* reactant complex of the gas-phase ligand exchange Hf(N(CH3)2)3Cp + AlH3 → HfH(N(CH3)2)3 + AlH2Cp, singlet: r²SCAN-D4//ωB97X-D3(BJ) (remark: not checked against measurements) enthalpy at 298 K relative to the separated reactants -163.0 kJ/mol
* intermediate of the gas-phase ligand exchange AlH(C2H5)2 + AlH3 → AlH2(C2H5) + AlH2(C2H5), singlet, with both the old and the new bonds: ωB97M-V//ωB97X-D3(BJ) (remark: not checked against measurements) enthalpy at 298 K relative to the separated reactants -116.4 kJ/mol
* entrance-channel complex of the gas-phase CoCl₂ + SiH₂Cl₂ → CoHCl + SiHCl₃ exchange reaction, quartet: r²SCAN-D4//ωB97X-D3(BJ) (remark: not checked against measurements) enthalpy at 298 K relative to the separated reactants -36.6 kJ/mol
* the product complex of the gas-phase ligand exchange NbHCl4 + AlH3 → NbH2Cl3 + AlH2Cl, singlet: ωB97M-V//ωB97X-D3(BJ) (remark: not checked against measurements) enthalpy at 298 K relative to the separated reactants -160.0 kJ/mol